First-principles data

[hybrid DFT (HSE06)] CdAg2SiSe2Te2 (Fmm2, No. 42), (110) slab, 12.1 Å slab (remark: doubtful: the cells may differ in a second way, such as a distortion that only some of them made, so their differences needn't come from the stated change): computed min. direct gap = 1.767 eV
[r²SCAN+D3(BJ)-ATM] AlCu4Ag2 (R3m, No. 160), (11-20) slab, 4.1 Å slab: mean density of states in a window of roughly ±0.2 eV centred on E_F = 0.377 states/eV per atom
[PET-OMat-S (machine-learned potential)] Ni4Pt5 (C2/m, No. 12): lowest optical-branch frequency at the BZ center (negative for an imaginary mode) = 66.66 1/cm
[hybrid DFT (HSE06)] Hf2CN4 (P-3m1), (10-11) surface, 8.5 Å film: computed electronic band gap = 4.0 eV